## CsF4Ga (space group #123)
HSE06 results
calculated smallest direct band-gap energy E_g,dir: 8.23 eV
calculated E_g (with SOC): 7.80 eV

## Na3P (space group #185)
HSE06 results
calculated smallest direct band-gap energy E_g,dir: 1.07 eV
calculated E_g (with SOC): 1.05 eV

## Br9Cr2Cs3Rb (space group #164)
HSE06 results
calculated smallest direct band-gap energy E_g,dir: 0.45 eV

## F19MgO5V6 (space group #1)
HSE06 results
calculated smallest direct band-gap energy E_g,dir: 3.01 eV